Compound  Symmetry  System  Theory  Result
CaMn2O5  Pmmn  uniaxial strain ε = +2% along [001]  PBEsol  average volume per atom 10.4 Å^3/atom
KTlI2  R-3m  -  DD-RSH-CAM  calculated band gap Eg 4.65 eV
CaSbO3  C2/m  on the lattice of BaSbO3  HSE06  calculated lowest direct band-gap energy E_dir 2.805 eV
Pb3CdS4  P4/mmm  -  PET-MAD-S 1.6 (machine-learned potential)  Hill-averaged shear modulus GH 27.09 GPa; Young's modulus (Voigt–Reuss–Hill average) 70.20 GPa; single-crystal elastic constant C11 90.59 GPa; single-crystal elastic constant C12 54.51 GPa; single-crystal elastic constant C13 24.39 GPa; single-crystal elastic constant C33 127.3 GPa
MnBBiO  Pmc21  -  r2SCAN  total magnetic moment per atom 0.00 μ_B/atom
Nb3GaN  Cmcm  -  PBEsol  compression modulus 222 GPa
Al2GeSe  I-42d  -  SevenNet-0 (machine-learned potential)  compression modulus 48 GPa
Al2B3N3P2  I-4m2  -  r2SCAN  DOS near EF (about ±0.2 eV) 0.242 states/eV per atom
W2Co3Al  P4/mmm  -  r2SCAN  average volume per atom 12.3 Å^3/atom
Fe4Ga3Si  Im-3m  -  MACE-MPA-0 (machine-learned potential)  compression modulus 162 GPa
SmCo3B2  P6/mmm  -  PBEsol  ΔHf -0.43 eV atom⁻¹
Zr3S4Te2  P3m1  -  rev-vdW-DF2  ΔHf -1.44 eV atom⁻¹